Computed values

formula; symmetry; theory; result
U₃K₂Te₄O₁₈; P-1; r2SCAN shifted to the HSE06 gap; "refractive index at 589 nm (at 15° from c) 1.95; refractive index at 589 nm (perpendicular to the ac plane) 2.06; refractive index at 589 nm (at 6° from a) 2.11"
laurionite-type PbOHI; -; r2SCAN shifted to the HSE06 gap with spin–orbit coupling; "refractive index at 589 nm (along a) 2.48; refractive index at 589 nm (along b) 2.54; refractive index at 589 nm (along c) 2.65"